Calculated properties

compound; space group; system; functional; remark; result
CH3Br* dissociation to CH3* and Br* on Mo/Si-terminated t-MoSi2(110); -; -; harmonic transition-state theory on rev-vdW-DF2; this method missed its lab check on barriers; "log10 kf(200 °C) in s⁻¹ 5.3; log10 kf(300 °C) in s⁻¹ 6.6; log10 kf(400 °C) in s⁻¹ 7.6; log10(k_rev/s⁻¹) at 300 °C, per site at unit coverages -2.8; common logarithm of the reaction probability per molecule striking the surface from the gas at 300 °C -1.6"
bare hex-La2O3(0001); -; ordered monolayer of the carboxylic acid C9H18O2 (R-COOH → RCOO* + H*, R = octyl, H* on a surface anion), coverage 2.99 molecules nm⁻², 2 per surface cell; rev-vdW-DF2; "this kind of calculation missed its lab check; such changes were mostly too negative; includes a rearrangement of the surface"; work function change upon coating (vacuum level shift, no band bending) -0.83 eV
NbAl3; I4/mmm; Ta diffusion via vacancies, substituting for Al, as a complex with a vacant Al site; r²SCAN; -; "net atomic charge of Ta from Bader analysis, lowest-energy state -0.14 e; magnetic moment of Ta in the lowest-energy state 0 Bohr magnetons; relaxation volume Ω_rel of the lowest-energy state 2.4 Å3; minimum Ta-Nb distance in the ground state 2.75 angstrom; minimum Ta-Al distance in the ground state 2.83 angstrom"
amorphous ternary oxide containing gallium and zinc in a mole ratio of 5 to 1; -; "nearest metal to an H on metal at an O vacancy holding one H (charge -1; with two electrons trapped on metals)"; HSE06 on r²SCAN geometries; "such values missed their lab check; a learned potential made the glass; some sites include a lasting rearrangement of the glass"; "gallium-71 quadrupolar coupling magnitude C_Q averaged across 21 sites where the atom is gallium 21.8 MHz; magnitude of the weakest ⁷¹Ga NMR quadrupolar coupling C_Q among 21 such Ga sites 6.3 MHz; ⁷¹Ga QCC magnitude (C_Q), max. of 21 sites where the metal is Ga 37.9 MHz; 1σ dispersion of the absolute quadrupole coupling constant C_Q of gallium-71 over 21 sites occupied by gallium 8.0 MHz; mean ⁷¹Ga quadrupolar coupling strength C_Q (magnitude) over 12 sites bonded to 3 O and 1 H 22.3 MHz; mean ⁷¹Ga quadrupolar coupling strength C_Q (magnitude) over 9 sites bonded to 4 O and 1 H 21.0 MHz"
MgO; Fm-3m; Zn incorporated on the Mg sublattice, charge +1, spin 1/2, about D2h symmetry, nucleus: O with 6 Mg at 2.09 to 2.12 Å, 3.01 Å from the atom with the most spin, mean of 4 alike; HSE06; -; "¹⁷O hyperfine coupling (Axx + Ayy + Azz)/3 -0.66 MHz; uniaxial hyperfine constant b of the oxygen-17 nucleus (A∥ = a + 2b) -1.85 MHz; ¹⁷O quadrupolar coupling constant CQ -0.37 MHz; η_EFG 0.52; Voronoi spin population of the atom 0.010 electrons; atomic p spin population ρp (PAW sphere) 0.009 electrons"
rutile TiO2 with 1 La for Ti and 1 Cl for O in 16 formula units; -; lowest arrangement found, stress-free, space group Cm; DD-PBE0 on r²SCAN+rVV10 geometries; "not checked against measurements; the rutile cell can't hold a distortion that may lower it; its symmetry isn't settled"; calculated energy band gap 3.49 eV
low-density amorphous InGaZnO4 (5.53 g/cm³) with one O atom replaced by Cl; -; O site, first-shell In at 2.14, 2.18, 2.25 and 2.26 Å in the undefected cell; r²SCAN; "a learned potential made the glass; not checked against measurements; one site in one model; one of its charges may have a lower form; the ion has left its site, so it's more like an interstitial near a neutral vacancy; in a larger cell the conduction band may take its electrons"; (+/−) thermodynamic transition level below the conduction band edge -0.72 eV
amorphous ternary oxide containing indium and zinc in a mole ratio of 2 to 1; -; "O atom (bonded to 3 In; 2.77 Å from the defect) at an O vacancy with one H 2.7 Å away (charge -1; as H on metal; the missing O was bonded to 3 In and 1 Zn; the metals nearest to the vacant site are In at 1.5 Å, In at 2.1 Å, Zn at 2.2 Å, In at 2.4 Å and In at 3.7 Å)"; r²SCAN; "not checked against measurements; a learned potential made the glass; it may ionize in a larger cell; metals trap two of the electrons, and in HSE06 such forms are almost never as stable as charge +1; without the cell's charged background, about 0.2 eV higher per unit of positive charge; with the core hole its sign may differ"; "initial-state O 1s core-level shift (CLS) from the mean O binding energy in the defect-free film -0.16 eV; initial-state O 1s core-level shift (CLS) from the same atom's binding energy in the pristine structure 0.14 eV"
bixbyite In2O3; -; P incorporated on the O sublattice, q = +3, P relaxed off-site to a vacancy–interstitial-like geometry, no electron–phonon scattering, defect density 1e20 cm⁻³; PBEsol (partly with r²SCAN force constants) + T-matrix and Boltzmann transport; "the same calculation in r2SCAN missed its lab check on dopants that give free carriers; the defect's scattering is probably a little low"; "⟨τph-def⁻¹⟩ at 0.5 THz (IFC perturbation only) 0.68 ns⁻¹; ⟨τph-def⁻¹⟩ at 1 THz (IFC perturbation only) 18 ns⁻¹; ⟨τph-def⁻¹⟩ at 1.5 THz (IFC perturbation only) 190 ns⁻¹; ⟨τph-def⁻¹⟩ at 2 THz (IFC perturbation only) 240 ns⁻¹; ⟨τph-def⁻¹⟩ at 3 THz (IFC perturbation only) 170 ns⁻¹; ⟨τph-def⁻¹⟩ at 4 THz (IFC perturbation only) 160 ns⁻¹"
zircon-type ZrSiO4; -; vacancy–vacancy defect pair (V(O)–V(O)), charge -3, spin 1/2, about C1 symmetry, nucleus: Si with 3 O at 1.70 to 1.73 Å, 2.75 Å from the atom with the most spin; r²SCAN on HSE06 geometries; -; Voronoi spin population of the atom 0.072 electrons
cleavage of the Ge-H bond of Ge(SiH3)3-H (a cluster model of SiGe) by F⁻ with NH4⁺ in aqueous solution; -; 3 extra explicit H2O, [preassociated etchant] = 1 M, direct route, no adduct; ωB97M-V/C-PCM//B3LYP-D4; "this method missed its lab check; ωB97M-V's barriers for Ge and SiGe are far above those from measured etch rates"; "effective activation Gibbs energy at 25 °C (maximum rise above the lowest preceding minimum, reactants included) 157.6 kJ/mol; log10(k_Eyring/s⁻¹) per bond at 25 °C with 1 mol/L pre-associated etchant -14.8"
Si(GeH3)(OH)F-GeH3 + HO2⁻ reaction in aqueous solution (Si–Ge bond oxidation, SiGe cluster model); -; 3 extra explicit H2O, [etchant] = 1 M, multistep oxidation, not the lowest path found; ωB97M-V/SMD//B3LYP-D4; "this method missed its lab check; rough, as a constrained structure stands in for a saddle; ωB97M-V's barriers for Ge and SiGe are far above those from measured etch rates"; effective activation Gibbs energy at 25 °C (maximum rise above the lowest preceding minimum, reactants included) 43.5 kJ/mol